Computed values

At the r2SCAN level, a Ga atom (bonded to 4 O; 3.89 Å from the defect) at interstitial H (charge -1; as a hydroxyl; nearest metals Ga at 2.4 Å, Zn at 2.5 Å, Zn at 2.5 Å, In at 2.6 Å and In at 3.1 Å) in low-density a-InGaZnO₄ model with ρ = 5.24 g·cm⁻³ (remark: not checked against measurements; a learned potential made the glass; metals trap two of the electrons, and in HSE06 such forms are almost never as stable as charge +1; includes a lasting rearrangement of the glass; without the cell's charged background, about 0.2 eV higher per unit of positive charge; with the core hole its sign may differ) shows an initial-state ΔBE(Ga 1s) vs. the Ga mean in the defect-free film of -0.21 eV and a change in the atom's initial-state Ga 1s binding energy on introducing the defect of -0.20 eV.